{"compound": "Sr2InN2", "space_group": "Cmce", "method": "r²SCAN", "nearest neighbours (In–N) [Å]": 2.09, "nearest neighbours (Sr–N) [Å]": 2.58}
{"compound": "Ac3Ga6O14", "space_group": "P321, trigonal", "method": "r²SCAN", "formation energy [eV per atom]": -2.6}
{"compound": "K2Li2TeSe", "space_group": "P4mm", "method": "r²SCAN+rVV10", "calculated least direct gap with spin-orbit coupling [eV]": 2.79}
{"compound": "Na2NiPuO6", "space_group": "P21/c, monoclinic", "method": "r²SCAN+U", "sizes of spin moments (with spin-orbit coupling, Ni) [μB]": 1.07, "sizes of spin moments (with spin-orbit coupling, Pu) [μB]": 1.21, "net spin moment (with spin-orbit coupling) [μB per formula unit]": 1.98}